| crystal | symmetry | system | theory | change in total cell magnetization due to one vacancy [Bohr magnetons] |
|---|---|---|---|---|
| Pd₂₇Sn₂₆Ti₂₅ | R3 | V_{Ti}⁰ center | r2SCAN meta-GGA | 0.51 |
| cubic Hf3N4 | I-43d | neutral N vacancy | r2SCAN meta-GGA | 0.00 |
| LuPt₅Si | P4/mmm | V_{Pt}⁰ center | r2SCAN meta-GGA | 0.00 |
| PtSe₄Sr₅ | R3̄m | V_{Se}⁰ center | r2SCAN+rVV10 | 0.56 |
| HfAs2O7 | P21 | neutral O vacancy | r2SCAN meta-GGA | 0.00 |
| As₂GaLiS₂Sr₃ | P2/m | V_{S}⁰ center | r2SCAN meta-GGA | 0.00 |
| KB4C2N3 | Amm2 | neutral N vacancy | r2SCAN meta-GGA | 1 |
| BiO₄Ru | P2₁/c | V_{Bi}⁰ center | r2SCAN meta-GGA | 0.01 |
| Mg3Ni5Pt | P6322 | neutral Mg vacancy | r2SCAN meta-GGA | 1.6 |
| HfW4Te8 | F-43m | neutral Te vacancy | r2SCAN+rVV10 | 0.00 |
| Gd₅Rh₁₁ | F4̄3m | V_{Rh}⁰ center | r2SCAN meta-GGA | 0.77 |
| Ag₃Cs₉I₆Sb₂ | R3̄m | V_{I}⁰ center | r2SCAN+rVV10 | 0.62 |
| BaGa₂Nb₂O₁₂Sr₃ | P4₂/mcm | V_{O}⁰ center | r2SCAN meta-GGA | 0.00 |
| Co₂N₄Sr₅ | P4/ncc | V_{N}⁰ center | r2SCAN meta-GGA | 1 |
| Nb₄PtZn₂ | Cmmm | V_{Zn}⁰ center | r2SCAN meta-GGA | 0.00 |
| As₄Cd₂Ge | Pnma | V_{Cd}⁰ center | r2SCAN meta-GGA | 0.00 |
| Sc4HfSiO4(AsO4)4 | Imma | neutral O vacancy | r2SCAN meta-GGA | 0.00 |
| AuLaO₆Y₂ | P1̄ | V_{O}⁰ center | r2SCAN meta-GGA | 0.00 |
| MgN₂Zr | I4₁/amd | V_{N}⁰ center | r2SCAN meta-GGA | 0.00 |
| N₉Sc₂Ti₆W | P1 | V_{N}⁰ center | r2SCAN meta-GGA | 0.00 |
| Al4Sb3As | P-43m | neutral Al vacancy | r2SCAN+rVV10 | 0.00 |
| Al2VO4 | P-4m2 | neutral V vacancy | r2SCAN+U | 1.01 |
| α-Al₂O₃ | - | V_{O}⁰ center | DFT (PBEsol) | 0.00 |
| Mn8Sb15O29(AsO4) | Pm | neutral O vacancy | r2SCAN+U | 0.00 |
| IrO₆Os₂ | Pnnm | V_{O}⁰ center | r2SCAN meta-GGA | 0.40 |
| BaMn₂O₁₂Sr₃Ti₂ | Pmmm | V_{O}⁰ center | r2SCAN meta-GGA | 0.00 |
| N₃₂Sc₁₉Ti₁₃ | R32 | V_{N}⁰ center | r2SCAN meta-GGA | 0.00 |
| S₁₈Zn₁₉ | P3m1 | V_{Zn}⁰ center | r2SCAN meta-GGA | 0.00 |
| NaLa2FeO6 | P21/c | neutral O vacancy | r2SCAN+rVV10 | 1.79 |
| Eu3(BO3)2 | C2/c | neutral B vacancy | r2SCAN meta-GGA | -3 |
| Fe4C13O12S4 | P-1 | neutral O vacancy | r2SCAN+rVV10 | 0.00 |
| CdMgSb₂Sr₃Te₂ | P3m1 | V_{Te}⁰ center | r2SCAN+rVV10 | 0.00 |